DFT (r2SCAN) predicts that the (21-31) face of SrCo₂Al₉ (space group No. 191) (NM calculation) has a γ_surf of 1.50 J m⁻².